{"compound": "m-ZrO2", "system": "F–F defect pair (F_O–F_O), charge +1, spin 1/2, on the O site with 3 Zr at a mean 2.09 Å and the O site with 3 Zr at a mean 2.09 Å, about C1 symmetry, nucleus: Zr with 7 O at 2.07 to 2.27 Å, 3.28 Å from the atom with the most spin", "method": "PBEsol on HSE06 geometries", "remark": "not checked against measurements", "C_Q(⁹¹Zr) [MHz]": -17.3}